DFT results

Within r2SCAN+rVV10, monoclinic TiNi$_2$Te$_3$ (space group P2$_1$/m, monoclinic) (remark: the magnetic order is undecided) is found to have a highest magnetic moment on any atom of 0.29 Bohr magnetons, a magnetic polarization J of 0.00 T, an abs(P(E$_F$)) of 0.00 % and a lowest energy among non-FM spin configurations, referenced to FM of -1 meV per magnetic atom.